DFT results

rutile TiO2 with 1 Si for Ti in 8 formula units, (101) film clamped to the lattice of SnO2, space group P1, the ideal rutile cell's axes, single domain at 0 K and fixed strain | DFT-PBEsol (remark: the same calculation in r2SCAN+rVV10 missed its lab check; the cell is polar, so this may be a frozen ferroelectric's response; undoped rutile TiO2 comes out much too soft) | out-of-plane ε_r between E = −1 and +1 MV/cm 51.5 | field-induced polarization perpendicular to the film at 1 MV/cm, for the stiffer field polarity 4.47 μC/cm² | electrostatic energy density stored at 1 MV/cm in the dielectrically stiffer direction along the film normal 2.22 J/cm³
TiO2 in the rutile structure with Zr occupying 1 of the Ti sites in 8 formula units, single-domain (110)-oriented film, pseudomorphic on MoO2, Cm symmetry, axes of the ideal rutile cell with a ≤ b, at 0 K and constant strain | r2SCAN+rVV10 with PBEsol's Born charges and ε∞ (remark: this method missed its lab check; for one orientation of the dopants; the cell is polar, so this may be a frozen ferroelectric's response; undoped rutile TiO2 comes out much too soft) | out-of-plane ε_r between E = −1 and +1 MV/cm 73.9 | induced polarization along the film normal at E = 1 MV/cm 6.46 μC/cm² | out-of-plane W_st at 1 MV/cm 3.18 J/cm³
8-formula-unit perovskite SrTiO3 cell containing 1 Ga in place of Ti and 1 H on interstitial sites, most favorable arrangement found, cell and ions relaxed, space group Pm, pseudo-cubic axes with a ≤ b ≤ c, monodomain fixed-strain response at 0 K | r2SCAN+rVV10 with PBEsol's Born charges and ε∞ (remark: this method missed its lab check; functionals disagree on whether it's polar; the cell is polar, so this may be a frozen ferroelectric's response; its symmetry isn't settled; omits the quantum motion that keeps real SrTiO3 non-polar) | dielectric constant along c between fields of ±1 MV/cm 165 | P_c(E_c = 1 MV/cm) − P_c(0) for a field along c 14.49 μC/cm² | energy stored per unit volume in a 1 MV/cm field parallel to c 4.39 J/cm³
TiO2 in the rutile structure, (101) film at +0.5% biaxial strain, space group P1, the ideal rutile cell's axes, single domain at 0 K and fixed strain | r2SCAN+rVV10 with PBEsol's Born charges and ε∞ (remark: this method missed its lab check; its symmetry isn't settled; undoped rutile TiO2 comes out much too soft) | out-of-plane ε_r between E = −1 and +1 MV/cm 291 | field-induced polarization perpendicular to the film at 1 MV/cm, for the stiffer field polarity 25.58 μC/cm² | electrostatic energy density stored at 1 MV/cm in the dielectrically stiffer direction along the film normal 10.47 J/cm³
rutile-based superlattice of TiO2 and SiO2 layered parallel to the (001) plane, 1 and 3 cation planes in turn, stress-free, space group Cmmm, the ideal rutile cell's axes a ≤ b, single domain at 0 K and fixed strain | r2SCAN+rVV10 with PBEsol's Born charges and ε∞ (remark: this method missed its lab check; undoped rutile TiO2 comes out much too soft) | out-of-plane dielectric constant between fields of ±1 MV/cm 16.1 | induced polarization perpendicular to the layers at E = 1 MV/cm 1.33 μC/cm² | stored energy density at an out-of-plane field of 1 MV/cm 0.67 J/cm³
Ba-alloyed SrTiO3 perovskite with 3 Ba on the Sr sublattice per 4 formula units, lowest arrangement found, (001) film clamped to the lattice of SrVO3, space group P4mm, pseudocubic axes a ≤ b, single domain at 0 K and fixed strain | DFT-PBEsol (remark: the same calculation in r2SCAN+rVV10 missed its lab check; functionals give different forms of the perovskite cell; for one orientation of the dopants; the cell is polar, so this may be a frozen ferroelectric's response; omits the quantum motion that keeps real SrTiO3 non-polar) | out-of-plane ε_r between E = −1 and +1 MV/cm 19.4 | field-induced polarization perpendicular to the film at 1 MV/cm, for the stiffer field polarity 1.62 μC/cm² | electrostatic energy density stored at 1 MV/cm in the dielectrically stiffer direction along the film normal 0.82 J/cm³
perovskite SrTiO3 with 4 Hf for Ti in 8 formula units, one quasi-random cell, stress-free, space group Cc, pseudocubic axes a ≤ b ≤ c, single domain at 0 K and fixed strain | r2SCAN+rVV10 with PBEsol's Born charges and ε∞ (remark: this method missed its lab check; seems to include a switch that may be irreversible; the cell is polar, so this may be a frozen ferroelectric's response; omits the quantum motion that keeps real SrTiO3 non-polar) | large-signal ε_r (E ∥ a, ±1 MV/cm) 113 | a-axis polarisation induced by a field of 1 MV/cm in the less polarisable sense 5.18 μC/cm² | energy-storage density W at E = 1 MV/cm (E ∥ a, stiffer sense) 2.41 J/cm³ | P(1 MV/cm) − P(0) along a in the softer sense 14.71 μC/cm² | energy stored per unit volume at 1 MV/cm along a, in the more easily polarised sense 2.60 J/cm³
superlattice of alternating (001) layers of rock-salt SrO and BaO, 2 and 1 cation planes in turn, stress-free, space group I4/mmm, pseudocubic axes a ≤ b, single domain at 0 K and fixed strain | r2SCAN+rVV10 with PBEsol's Born charges and ε∞ (remark: not checked against measurements) | out-of-plane dielectric constant between fields of ±1 MV/cm 35.1 | induced polarization perpendicular to the layers at E = 1 MV/cm 3.02 μC/cm² | stored energy density at an out-of-plane field of 1 MV/cm 1.48 J/cm³
perovskite SrTiO3 with 1 Al_Ti and 1 Ta_Ti substitutions in 8 formula units, most favorable arrangement found, cell and ions relaxed, space group Pm, pseudo-cubic axes with a ≤ b ≤ c, monodomain fixed-strain response at 0 K | r2SCAN+rVV10 with PBEsol's Born charges and ε∞ (remark: this method missed its lab check; the cell is polar, so this may be a frozen ferroelectric's response; omits the quantum motion that keeps real SrTiO3 non-polar) | dielectric constant along c between fields of ±1 MV/cm 147 | P_c(E_c = 1 MV/cm) − P_c(0) for a field along c 12.95 μC/cm² | energy stored per unit volume in a 1 MV/cm field parallel to c 4.76 J/cm³
Sr2SnO4 in the Ruddlesden-Popper structure, stress-free, space group P42/ncm, the ideal Ruddlesden-Popper cell's axes a ≤ b, single domain at 0 K and fixed strain | DFT (LDA) (remark: not checked against measurements) | ε_r along b between E = −1 and +1 MV/cm 15.6 | electric-field-induced polarisation in the b direction under 1 MV/cm 1.29 μC/cm² | stored energy density at 1 MV/cm along the b axis 0.65 J/cm³
Zr-alloyed SrTiO3 perovskite with 1 Zr on the Ti sublattice per 4 formula units, (111) film clamped to the lattice of SrRuO3, space group P1, pseudocubic axes a ≤ b ≤ c, single domain at 0 K and fixed strain | DFT (LDA) (remark: the same calculation in r2SCAN+rVV10 missed its lab check; for one orientation of the dopants; the cell is polar, so this may be a frozen ferroelectric's response; omits the quantum motion that keeps real SrTiO3 non-polar) | out-of-plane ε_r between E = −1 and +1 MV/cm 136 | field-induced polarization perpendicular to the film at 1 MV/cm, for the stiffer field polarity 11.26 μC/cm² | electrostatic energy density stored at 1 MV/cm in the dielectrically stiffer direction along the film normal 4.91 J/cm³
cell of 16 MgO formula units in the NaCl structure with 1 Be substituting for Mg, film with 0% equibiaxial strain in the (001) plane, R3m symmetry, axes a_pc ≤ b_pc, monodomain, cell fully clamped, 0 K | DFT (LDA) (remark: not checked against measurements; r2SCAN+rVV10 misses the rise in permittivity seen in real (Be,Mg)O films) | out-of-plane ε_r between E = −1 and +1 MV/cm 9.95 | field-induced polarization perpendicular to the film at 1 MV/cm, for the stiffer field polarity 0.79 μC/cm² | electrostatic energy density stored at 1 MV/cm in the dielectrically stiffer direction along the film normal 0.40 J/cm³